First-principles data

Calculations on a surface Hf atom (bonded to 4 F and 4 O; 2.2 Å below the adsorbate-free surface's top heavy atom) beside reacted AlMe3 (split into CH3Al (on F) and C2H6 (with no bond to the surface)) on fluorinated monoclinic HfO2(-111), with 18.3 F per nm² (coverage 0.76 per nm²) with r2SCAN on r2SCAN+rVV10 geometries (remark: the surface is metastable, as it has a lower form; other products may be lower; less sure, as electrons probably drifted into a level that the hole pulls down) yield a final-state Bader charge of Hf, including the core-hole charge of 2.90 e.